According to DFT-PBEsol, Pt2Au2Mg3Ag (R-3m) has a ΔHf of -0.37 eV atom⁻¹.
According to SOGGA, trigonal Pb2SSc6 (P-3m1) has a ΔHf of -0.69 eV atom⁻¹.
At the hybrid DFT (HSE06) level, orthorhombic Rh5V3 (Amm2) shows a ΔHf of -0.46 eV atom⁻¹.
According to optB88-vdW, trigonal ordered PtS0.8Se1.2 (P3m1) has a ΔHf of -0.44 eV atom⁻¹.
According to RPA@r2SCAN, orthorhombic Au2NbV3 (Amm2) has a ΔHf of -0.05 eV atom⁻¹.
According to r2SCAN+rVV10, monoclinic RhRuTe4 (P21/c) (remark: doubtful: it includes the strain energy of another functional's geometry) has a ΔHf of -0.42 eV atom⁻¹.
According to MS-PBEl, monoclinic Ga5InSe3Te3 (Cm) (remark: doubtful: it includes the strain energy of another functional's geometry) has a ΔHf of -0.42 eV atom⁻¹.
At the hybrid DFT (HSE06) level, rhombohedral CoMo2NiSi2 (R3m) (remark: doubtful: it includes the strain energy of another functional's geometry) shows a ΔHf of 0.07 eV atom⁻¹.
At the RPA@r2SCAN level, orthorhombic IrRh5VW (Amm2) shows a ΔHf of -0.39 eV atom⁻¹.
At the hybrid DFT (HSE06) level, monoclinic ordered ZnSiP0.5SbAs0.5 (C2) shows a ΔHf of -0.13 eV atom⁻¹.
According to DFT-PBEsol, rock-salt indium monoarsenide (Fm-3m) has a ΔHf of -0.07 eV atom⁻¹. Experiment gives InAs (F-43m) a formation enthalpy of -58.6 kJ/mol, or -0.304 eV/atom (298 K).
According to PET-OMat-S (machine-learned potential), CrB-type GeY has a ΔHf of -0.90 eV atom⁻¹.
At the hybrid DFT (HSE06) level, monoclinic GaLa2N3 (C2/c) shows a ΔHf of -1.12 eV atom⁻¹.
At the r2SCAN+D3(BJ)-ATM level, a sheet of InAlS3 (C2/m) (1 layer) shows a ΔHf of -0.95 eV atom⁻¹.
At the SCAN+rVV10 level, SnPbSi8Ge8C2 (P1) (remark: doubtful: it includes the strain energy of another functional's geometry) shows a ΔHf of 0.24 eV atom⁻¹.
At the DFT (r2SCAN) level, orthorhombic BaCaCdSb2 (Cmc21) shows a ΔHf of -1.07 eV atom⁻¹.